First-principles data

Crystal, System, Theory, Remark, Bader partial charge on the reacting W atom in the transition-state structure [e], Bader partial charge on the reacting I atom in the transition-state structure [e], Bader partial charge on the reacting Hf atom in the transition-state structure [e], Bader partial charge on the reacting N atom in the transition-state structure [e]
clean tungsten (110) surface, "reaction [I]* + Hf(NMe2)4 → NMe2* + [I]Hf(NMe2)3 (Hf(NMe2)4 = tetrakis(dimethylamido)hafnium) at a full inhibitor layer of iodoethane (bound by EtI → C2H4* + I* + ½ H2; 2.7 per nm²), simulation cell cross-section 1.48 nm²", r2SCAN+rVV10, an unconfirmed saddle, 0.24, -0.47, 2.37, -1.16